Computed values

hydroxylated monoclinic HfO2(-111), with 2.3 terminal OH and 2.3 bridging OH per nm², reaction O-H* + HfCl4 → O-HfCl3* + HCl at a full inhibitor layer of (dimethylamino)trimethylsilane (bound by SiMe3(NMe2) + H* → SiC3H9* + C2H7N; 3.1 per nm²), less one molecule per cell,, 1.31 nm² cell, gas at 10 Pa by transition-state theory on optB88-vdW//r2SCAN+rVV10 (remark: not checked against measurements; from a constrained structure, not a true saddle; the reference layer relaxed to a lower form; with estimated vibrations) -> Arrhenius activation energy E_a with the adsorbed state as initial state, T = 250 °C 1.34 eV, log10 of the rate constant from the adsorbed state in s⁻¹ at 250 °C 0.8, decadic logarithm of the reaction probability per incident molecule at 250 °C 0.0
clean TiN(100) surface, reaction C2H5S* → C2H5* + S* at a full inhibitor layer of diethyl sulfide (bound by Et2S → C2H5S* + C2H5*; 2.2 per nm²), supercell area of 1.78 nm² by transition-state theory on r2SCAN+rVV10 (remark: this method missed its lab check on layers' densities and losses; the reference surface relaxed to a lower form; with estimated vibrations) -> Arrhenius activation energy for the forward reaction (250 °C) 1.56 eV, log₁₀(A_f/s⁻¹) at 250 °C 13.5, base-10 logarithm of the forward rate constant in s⁻¹ at 250 °C -1.5, log10(r_fwd / s⁻¹) per site at 250 °C, reverse reaction neglected -1.5
clean (110) surface of tungsten, reaction C8H17S* → C8H17* + S* at a full inhibitor layer of 1-octanethiol (bound by OctSH → C8H17S* + ½ H2; 6.1 per nm²), supercell area of 1.48 nm² by transition-state theory on rev-vdW-DF2//r2SCAN+rVV10 (remark: r2SCAN+rVV10 missed its lab check on layers' densities and losses; the product can fall back, so it assumes a further step that takes 1 s; the products may lie far above their lowest places; with estimated vibrations) -> log10 of the net rate per site in s⁻¹ at 150 °C, for this reaction in the absence of competing ones -2.5, log10 of the net rate per site in s⁻¹ at 250 °C, for this reaction in the absence of competing ones -2.1, log10 of the net rate per site in s⁻¹ at 350 °C, for this reaction in the absence of competing ones -1.8, log10 of the net rate per site in s⁻¹ at 450 °C, for this reaction in the absence of competing ones -1.6
Ru(0001), with a quarter layer of O in hcp hollows (2×2), reaction Ru(EtCp)2 → C14H17Ru* + H* (by C-H scission, on the surface's metal atoms; Ru(EtCp)2 = bis(ethylcyclopentadienyl)ruthenium) at a full inhibitor layer of aniline (bound by aniline → C6H6N* + ½ H2; 4.0 per nm²), less one molecule per cell,, 1.76 nm² cell by r2SCAN+rVV10 -> q_Bader of the reacting Ru atom at the transition state 0.14 e, q_Bader of the reacting C atom at the transition state -0.28 e, q_Bader of the reacting H atom at the transition state -0.03 e
clean (111) surface of copper, reaction Ta(NtBu)(NMe2)3 → Ta(NtBu)(NMe2)2* + NMe2* (Ta(NtBu)(NMe2)3 = (tert-butylimido)tris(dimethylamido)tantalum), supercell area of 1.48 nm² by r2SCAN+rVV10 (remark: this method missed its lab check on barriers) -> energy barrier with respect to the adsorbed state 0.64 eV, apparent activation energy relative to the separated reactants -1.39 eV
clean (110) surface of molybdenum, MoCl5 adsorbed on a full inhibitor layer of (dimethylamino)dimethyl(3,3,3-trifluoropropyl)silane (bound by SiMe2(C2H4CF3)(NMe2) → SiC7H15NF3* + ½ H2; 2.0 per nm²), supercell area of 1.54 nm² by optB88-vdW//r2SCAN+rVV10 (remark: not checked against measurements; the adsorbed precursor is ionized, so this holds only at about one per cell) -> molecular adsorption energy (negative if bound) -2.00 eV
amorphous SiO2 surface with an OH density of 4.1 nm⁻², reaction O-H* + Ni(dmap)2 → O-Ni(dmap)* + Hdmap (Ni(dmap)2 = bis(1-dimethylamino-2-propoxo)nickel), supercell area of 1.45 nm² by HSE06-D3(BJ)//r2SCAN+rVV10 (remark: r2SCAN+rVV10 missed its lab check on barriers; a spin crossing wasn't calculated; a structure isn't fully relaxed; an unconfirmed saddle; its electronic state is in doubt; one patch of a glass that a learned potential made; the path was followed in a higher electronic state; the slab has a lower form) -> energy barrier with respect to the adsorbed state 0.25 eV, apparent activation energy relative to the separated reactants -1.81 eV
dimerized Si(100)-(2×1) slab bearing one NH2 per dimer along one side of the row and one H per dimer along the other, reaction N-H* + Hf(MeCp)2Me(OMe) → N-Hf(MeCp)2(OMe)* + CH4 (Hf(MeCp)2Me(OMe) = methoxo(methyl)bis(methylcyclopentadienyl)hafnium), A = 1.18 nm², P = 10 Pa by transition-state theory on rev-vdW-DF2//r2SCAN+rVV10 (remark: this method missed its lab check on sticking probabilities; crowded by its periodic images) -> Arrhenius activation energy E_a with the adsorbed state as initial state, T = 250 °C 1.01 eV, log10 of the rate constant from the adsorbed state in s⁻¹ at 250 °C 1.8
bare amorphous Al2O3 surface, reaction [C6H6N]* + Ru(tmm)(CO)3 → [C6H6N]Ru(tmm)(CO)2* + CO (Ru(tmm)(CO)3 = tricarbonyl(trimethylenemethane)ruthenium) at a full inhibitor layer of aniline (bound by aniline → C6H6N* + H*; 2.7 per nm²), less one molecule per cell,, supercell area of 1.11 nm² by optB88-vdW//r2SCAN+rVV10 (remark: not checked against measurements; from a constrained structure, not a true saddle; one patch of a glass that a learned potential made) -> apparent activation energy relative to the separated reactants 1.46 eV, energy barrier with respect to the adsorbed state 2.65 eV